DFT results

bilayer In2S3 in the α-In2Se3 structure, fourfold sides facing inward, on the sliding path from AcBbA BcCaB to AcBbA CaAbC stacking, ε_biaxial = +2%, registry given bottom first, anions in caps | rev-vdW-DF2 (remark: not checked against measurements) | monolayer C11^2D 67.1 N/m | monolayer C12^2D 26.1 N/m
amorphous gallium-zinc oxide (1:5 Ga:Zn), Zn atom (with a share of the trapped electrons; neighbours O at 2.03, 2.08 and 2.10 Å; nearest metal Zn at 2.44 Å; 1.54 Å from the defect) at an O vacancy (charge 0; the missing O was bonded to 4 Zn; nearest metals Zn at 1.5 Å, Zn at 1.7 Å, Zn at 2.4 Å, Zn at 2.9 Å and Zn at 3.0 Å) | HSE06 on r²SCAN geometries (remark: such values missed their lab check; a learned potential made the glass; includes a lasting rearrangement of the glass) | ⁶⁷Zn NMR quadrupolar coupling parameter C_Q -10.7 MHz | η (EFG) 0.57
zinc-blende InP (space group F-43m), Mg on In's site next to P on In's site, in its lowest form at each charge | HSE06 | ΔE^f (q = -1, EF = Ev, hydrostatic, ΔV/V0 = -1.5%) -104 meV | strain-induced change in formation energy of the defect in charge state -1 with the Fermi level at the valence band maximum, most favourable orientation, (001) biaxial strain of -2% -225 meV | strain-induced shift in formation energy for the lowest-energy defect orientation, uniaxial stress along [110], -1% strain, q = -1, EF = E_VBM -118 meV | strain-induced shift in formation energy for the lowest-energy defect orientation, uniaxial stress along [110], +1% strain, q = -1, EF = E_VBM -40 meV
Ca:HfO2, monoclinic P21/c, with Ca on 3.12% of cation sites, compensating V_O on 1.56% and uncompensated V_O on 3.12% of O sites, zero stress, one Hf31CaO61 special quasirandom structure (SQS) | r²SCAN+rVV10 | ECN(Ca) 4.9 | mean bond length around Ca 2.288 Å | ECN(Hf) 6.5 | mean bond length around Hf 2.122 Å | ECN(O) 3.4 | mean bond length around O 2.125 Å
decomposition of SiH3Cl* into SiH3* and Cl* over Si-terminated C54 TiSi2(111) with N(CH3)2 preadsorbed at 3.7 × 10¹⁴ cm⁻², in-plane cell area 1.36 nm² | optB88-vdW//rev-vdW-DF2 (remark: not checked against measurements; an adsorbed state may be short-lived; it may split as it lands) | surface reaction energy ΔE, each adsorbate in its own cell -0.15 eV
monoclinic Ga2O3, S dopant on an O site next to a Li dopant on a Ga site, +2 charge state, on the gallium site coordinated by 6 O at 1.94 to 2.07 Å and the oxygen site coordinated by 4 Ga at 1.87 to 2.07 Å | r2SCAN | net atomic charge from Bader analysis for one O atom 4.0 Å from the center of the defect -1.29 e
amorphous HfO2 with a surface OH density of 6.7 nm⁻², S atom (bonded to 4 F) of intact adsorbed SF4, coverage = 0.84/nm2 | r²SCAN on r²SCAN+rVV10 geometries (remark: one small patch, and a learned potential made the glass; less sure, as electrons probably drifted into a level that the hole pulls down) | Bader charge on core-ionised S, counting the hole's positive charge 2.04 e | gain in QTAIM electron population of the adsorbate due to the core hole (exaggerates the charge transfer) 0.55
α-cristobalite SiO2(101) with 4.9 F per nm², one impact of a neutral 25 eV Ar atom, incident along the normal, on a line that passes 0.67 Å from F 0.9 Å above the top and 1.21 Å from Si 0.6 Å below the top, slab at 0 K | r²SCAN molecular dynamics (remark: one trajectory, not a mean) | kinetic energy of the remaining atoms at the end of the simulation (240 fs) 7.33 eV | potential energy change at the end of the simulation (240 fs) 10.22 eV | dissipated energy E_diss from damping that mimics the surrounding solid (end of run, 240 fs) 4.92 eV
Ti2AlN (space group P63/mmc), interstitial Mn | optB86b-vdW on r²SCAN geometries | local magnetic moment on Mn 1.44 μ_B
the reaction Al(N(CH3)2)(MeCp)* → Al(N(CH3)2)* + (MeCp)* on Al-terminated D023-ZrAl3(110) | harmonic transition-state theory on r²SCAN+rVV10//rev-vdW-DF2 (remark: the same calculation in rev-vdW-DF2 missed its lab check on barriers) | log10 k_fwd (s⁻¹) at 200 °C 5.4 | log10 k_fwd (s⁻¹) at 300 °C 6.7 | log10 k_fwd (s⁻¹) at 400 °C 7.6 | base-10 logarithm of the per-site reverse rate constant in s⁻¹ at 300 °C and unit coverages 10.3
Ir(111), with a quarter layer of O in fcc hollows (2×2), Ti atom (in Br3Ti; bonded to 3 Br, and to 2 O of the surface) of reacted TiBr4 (split into Br3Ti (on Ir and O) and Br (on Ir)), coverage 0.98 per nm² | r²SCAN ΔSCF on r²SCAN+rVV10 geometries (remark: its lab check passed, but had no case like this; its calibration, in a metal, may not carry over; other products may be lower; less sure for a transition metal in a compound) | binding energy of the Ti 2p3/2 photoemission line (zero at the Fermi level, calibrated using one measured line) 455.35 eV
Si3H8* dissociation into SiH3SiHSiH3* and H* on the Si-terminated (112) surface of tetragonal MoSi2 with 14.5 preadsorbed F atoms per nm², in-plane cell area 1.24 nm² | RPBE//rev-vdW-DF2 (remark: the surface itself rearranges; the layer rearranges into a lower form than its reference; the layer has a lower arrangement that the search missed; counts from the reactant's rearranged layer; may include a further rebuilding of the surface; the reactant is unbound in this method, so this means little) | activation energy from the adsorbed reactant 1.68 eV